1. TiZrPb$_2$O$_6$ (R3m), Ag$_{Zr}$, under the most favourable growth conditions for the dopant, Δμ_Ag = 0 eV and Δμ_Zr = -9.04 eV relative to the elemental phases: r2SCAN with HSE06 band edges (remark: not checked against measurements) defect formation energy ΔH$_D$,q (q = +4, E$_F$ = E$_V$) 1.39 eV, defect formation energy ΔH$_D$,q (q = +3, E$_F$ = E$_V$) 1.39 eV, defect formation energy ΔH$_D$,q (q = +2, E$_F$ = E$_V$) 2.14 eV, defect formation energy ΔH$_D$,q (q = +1, E$_F$ = E$_V$) 2.63 eV, defect formation energy ΔH$_D$,q (q = 0, E$_F$ = E$_V$) 3.23 eV, defect formation energy ΔH$_D$,q (q = -1, E$_F$ = E$_V$) 3.96 eV
2. Al$_7$InN$_8$ (Cm), Sr$_{In}$, ordered alloy, μ(Sr) = -2.06 eV, μ(In) = 0 eV, with μ = 0 for each pure element: r2SCAN with HSE06 band edges + a polaron self-interaction correction (remark: not checked against measurements) defect formation energy ΔH$_D$,q (q = 0, E$_F$ = E$_V$) 4.53 eV
3. β-Ga2O3 (C2/m), interstitial Cl, in the growth that favours it most, with chemical potentials relative to the elements of -1.2 eV for Cl: r2SCAN with HSE06 band edges (remark: a lower state may be missing; not checked against measurements) defect formation energy ΔH$_D$,q (q = +2, E$_F$ = E$_V$) 2.48 eV
4. zinc-blende CdTe (F-43m), Li$_{Cd}$, under the most favourable growth conditions for the dopant, Δμ_Li = -1.77 eV and Δμ_Cd = -1.03 eV relative to the elemental phases: r2SCAN+rVV10 with HSE06 band edges + a hydrogenic model with r2SCAN's band mass (remark: not checked against measurements) defect formation energy ΔH$_D$,q (q = 0, E$_F$ = E$_V$) 0.95 eV
5. ferroelectric TaLiO$_3$ (R3c), Ni$_{Ta}$, chemical potentials referenced to the elemental phases: HSE06 (remark: a hybrid suits this metal reservoir poorly; not checked against measurements) defect formation energy ΔH$_D$,q (q = -2, E$_F$ = E$_V$) 14.26 eV, defect formation energy ΔH$_D$,q (q = -3, E$_F$ = E$_V$) 16.17 eV
6. bromellite (BeO), Fe$_{i}$, chemical potentials referenced to the elemental phases: HSE06 (remark: a lower state may be missing; not converged with the cell's size; a hybrid suits this metal reservoir poorly; not checked against measurements) defect formation energy ΔH$_D$,q (q = -2, E$_F$ = E$_V$) 25.93 eV
7. zinc-blende ZnS, Re$_{Zn}$, chemical potentials referenced to the elemental phases: HSE06 (remark: a hybrid suits this metal reservoir poorly; not checked against measurements) defect formation energy ΔH$_D$,q (q = -1, E$_F$ = E$_V$) 8.00 eV
8. CdMg$_3$Te$_4$ (P-43m), Be$_{Cd}$, ordered phase of the alloy, optimal growth conditions for incorporation, chemical potentials of 0 eV (Be) and -0.11 eV (Cd) relative to their elemental references: r2SCAN+rVV10 with HSE06 band edges (remark: not checked against measurements) defect formation energy ΔH$_D$,q (q = +2, E$_F$ = E$_V$) 0.82 eV, defect formation energy ΔH$_D$,q (q = 0, E$_F$ = E$_V$) 0.38 eV, formation energy with the Fermi level at midgap 0.38 eV
9. zinc-blende InSb, Cd$_{In}$, under the most favourable growth conditions for the dopant, Δμ_Cd = -0.16 eV and Δμ_In = -0.41 eV relative to the elemental phases: r2SCAN+rVV10 with HSE06 band edges + a hydrogenic model with r2SCAN's band mass (remark: an unsure finite-size correction; not checked against measurements) defect formation energy ΔH$_D$,q (q = 0, E$_F$ = E$_V$) 0.56 eV
10. AlInP$_2$ (P-4m2), Cl$_{i}$, growth conditions chosen to minimise the dopant's formation energy, Cl chemical potential -1.88 eV referenced to the element: r2SCAN with HSE06 band edges (remark: a lower state may be missing; not checked against measurements) defect formation energy ΔH$_D$,q (q = +1, E$_F$ = E$_V$) 2.19 eV, defect formation energy ΔH$_D$,q (q = 0, E$_F$ = E$_V$) 3.42 eV, defect formation energy ΔH$_D$,q (q = -1, E$_F$ = E$_V$) 4.87 eV, formation energy with the Fermi level at midgap 3.32 eV
11. monoclinic ZrO$_2$, Rh$_{Zr}$, under the most favourable growth conditions for the dopant, Δμ_Rh = -0.32 eV and Δμ_Zr = -8.68 eV relative to the elemental phases: r2SCAN with HSE06 band edges (remark: an unsure finite-size correction; not checked against measurements) defect formation energy ΔH$_D$,q (q = -4, E$_F$ = E$_V$) 16.98 eV, defect formation energy ΔH$_D$,q (q = -5, E$_F$ = E$_V$) 21.86 eV
12. rutile MgF2 (P42/mnm), Pb on Mg's site, in the growth that favours it most, with chemical potentials relative to the elements of 0 eV for Pb and -3.82 eV for Mg: r2SCAN with HSE06 band edges (remark: not checked against measurements) defect formation energy ΔH$_D$,q (q = +1, E$_F$ = E$_V$) -1.11 eV, defect formation energy ΔH$_D$,q (q = 0, E$_F$ = E$_V$) 1.80 eV, defect formation energy ΔH$_D$,q (q = -1, E$_F$ = E$_V$) 10.92 eV, defect formation energy ΔH$_D$,q (q = -2, E$_F$ = E$_V$) 20.45 eV, formation energy with the Fermi level at midgap 1.80 eV